## Mg2IrAl3 (space group R-3m)
r2SCAN meta-GGA results
permittivity at 633 nm (ε1): -7.3
permittivity at 633 nm (ε2): 27

## BiInS2 (space group P21/m)
r²SCAN+rVV10 results
electrons per atom (filled shells, Bi 6s): 1.9
band centre from the Fermi level (filled shells, Bi 6s): -10.85 eV
electrons per atom (filled shells, Bi 6p): 2.7
band centre from the Fermi level (filled shells, Bi 6p): -2.99 eV
electrons per atom (filled shells, In 5s): 0.9
band centre from the Fermi level (filled shells, In 5s): -6.98 eV

## TiMn2Li3Se6 (space group C2/m, #12)
r2SCAN meta-GGA results
plasma frequency: 1.59 eV
rms Fermi velocity: 2.39 ×10⁵ m/s
resistivity times mean free path: 50.1 ×10⁻¹⁶ Ω m²
lowest plasma frequency: 1.23 eV
highest plasma frequency: 1.96 eV
resistivity times mean free path along best axis: 35.6 ×10⁻¹⁶ Ω m²

## NiIrIn2 (space group P4/mmm)
r2SCAN meta-GGA results
plasma frequency: 5.08 eV
rms Fermi velocity: 7.23 ×10⁵ m/s
resistivity times mean free path: 14.4 ×10⁻¹⁶ Ω m²
lowest plasma frequency: 4.69 eV
highest plasma frequency: 5.79 eV
resistivity times mean free path along best axis: 11.9 ×10⁻¹⁶ Ω m²

## In8ZnMg2 (space group P4/mmm, #123)
r2SCAN meta-GGA results
interband ε2 (0.5 eV): 164
interband ε2 (0.75 eV): 104
interband ε2 (1 eV): 60
interband ε2 (1.25 eV): 55
interband ε2 (1.5 eV): 39
interband ε2 (2 eV): 16

## RbPtF6 (space group P-1)
r2SCAN meta-GGA results
electrons per atom (filled shells, Rb 4p): 6.0
band centre from the valence band top (filled shells, Rb 4p): -7.52 eV
electrons per atom (filled shells, Pt 5d): 7.0
band centre from the valence band top (filled shells, Pt 5d): -4.42 eV
electrons per atom (filled shells, F 2p): 5.5
band centre from the valence band top (filled shells, F 2p): -3.15 eV

## AlZr3N (space group Cmcm, #63)
r2SCAN meta-GGA results
field gradient Vzz (Al): 2.77 ×10²¹ V/m²
field gradient's asymmetry (Al): 0.62
quadrupole coupling size (Al): 9.82 MHz
highest NQR line (Al): 2.77 MHz
field gradient Vzz (N): -0.48 ×10²¹ V/m²
field gradient's asymmetry (N): 0.10

## HfCrP (space group Pnma)
r2SCAN meta-GGA results
elastic constant (C44): 126 GPa
elastic constant (C55): 111 GPa
elastic constant (C66): 139 GPa

## ULi2Na3O6 (space group C2/m, #12)
HSE06 hybrid DFT results
calculated least direct gap: 0.47 eV

## LiCePo2 (space group R-3m)
r²SCAN+rVV10 results
mean Bader charge (Li): 0.90 e
mean Bader charge (Ce): 1.62 e
mean Bader charge (Po): -1.26 e

## NiPtO4 (space group I41md)
r²SCAN+U results
mean interband ε2 from 800 to 2500 nm: 17

## Rb2Pd2NpTe4 (space group C2/m)
HSE06 hybrid DFT results
calculated band gap: 0.00 eV

## TcLiCsBr6 (space group P312, #149)
r²SCAN+rVV10 results
formation energy: -1.16 eV/atom

## C14 MoBe2 (space group P63/mmc)
r2SCAN meta-GGA results
resistivity times mean free path along worst axis: 18.8 ×10⁻¹⁶ Ω m²

## Sr2CdUO6 (space group P21/c)
HSE06 hybrid DFT results
calculated least direct gap: 3.78 eV
calculated band gap with spin-orbit coupling: 3.47 eV
calculated least direct gap with spin-orbit coupling: 3.50 eV

## PtGa5 (space group P21/m)
r2SCAN meta-GGA results
states at the Fermi level per eV per atom of its element (Pt 5d): 0.13
states at the Fermi level per eV per atom of its element (Ga 4s): 0.052
states at the Fermi level per eV per atom of its element (Ga 4p): 0.22

## Sn2CaN2 (space group R-3m, #166)
r²SCAN+rVV10 results
electron mass (in the ab plane): 0.68 m_e
electron mass (along c): 5.3 m_e

## Ag7SiF12 (space group R-3, #148)
r2SCAN meta-GGA results
mean Bader charge (Ag): 0.84 e
mean Bader charge (Si): 3.41 e
mean Bader charge (F): -0.77 e

## Sr (space group P63/mmc)
r2SCAN meta-GGA results
reflectance (450 nm): 60 %
reflectance (550 nm): 64 %
reflectance (633 nm): 66 %
reflectance (650 nm): 65 %

## KW2O9As (space group P212121, #19)
r²SCAN shifted to the HSE06 gap results
refractive index at 589 nm (along a): 2.02
refractive index at 589 nm (along b): 2.05
refractive index at 589 nm (along c): 1.99

## La6RuRh2Pt (space group R3)
r2SCAN meta-GGA results
interband ε2 (3 eV): 16
interband ε2 (5 eV): 7.3

## Pu2LiKTe4 (space group Cmcm, #63)
r²SCAN+rVV10 results
net magnetic moment: 0.00 μB/atom

## Pt5B2 (space group C2/c)
r2SCAN meta-GGA results
states at the Fermi level: 0.31 per eV per atom

## Au3AgSi (space group Amm2, #38)
r2SCAN meta-GGA results
field gradient Vzz (Si): 2.45 ×10²¹ V/m²
field gradient's asymmetry (Si): 0.83